Computed values

GGA-PBE run on MnP-type ZrTe [Pnma] finished: electronic density of states near the Fermi level (within about 0.4 eV) = 0.497 states/eV per atom
GGA-PBEsol run on Ta2NbWO8 [Imm2], +1.6% biaxial strain in the (001) plane finished: electronic density of states near the Fermi level (within about 0.4 eV) = 0.399 states/eV per atom, energy relative to the unstrained structure = 7.768 meV per atom, average in-plane stress (tensile positive) = 6.856 GPa